Calculated properties

Crystal  Space group  System  Functional  Adsorption energy ΔE_ads of CO calculated with the BEEF-vdW functional [eV]
Pt2Ge  I4/mmm  (001) surface  BEEF-vdW, on RPBE's structures  -0.99
211 MAX phase V2AlC (0001) surface  -  slab: large  BEEF-vdW, on RPBE's structures  -2.43
hexagonal V5Ge3C (10-10) surface  P6_3/mcm  slab: large  BEEF-vdW, on RPBE's structures  -1.58
monoclinic Hf3NiSi3 (001) surface  C2/m  -  BEEF-vdW, on RPBE's structures  -1.44
orthorhombic Mo2RuB2 (221) surface  Pnnm  -  BEEF-vdW, on RPBE's structures  -1.83
monoclinic Hf3FeGe3 (001) surface  C2/m  -  BEEF-vdW, on RPBE's structures  -1.59
trigonal Ti2Ta3Mo4 (11-20) surface  P-3m1  -  BEEF-vdW, on RPBE's structures  -2.16
ZrTa2C3  P-3m1  (01-12) surface, slab: large  BEEF-vdW, on RPBE's structures  -0.76